Crystal, Symmetry, System, Method, "Refractive index at 589 nm, if that lies below the direct gap", "Birefringence at 589 nm, if that lies below the direct gap"
Na2MgF4, Pbam, "gap: HSE06, wavelength: 589, thickness: 500", "r2SCAN with independent particles and HSE06's gap, at 589 nm", 1.35, 0.005
AlSeCl, Pnnm, "gap: G0W0, wavelength: 589, thickness: 500", "r2SCAN+rVV10 with independent particles and G0W0's gap, at 589 nm", 1.96, 0.089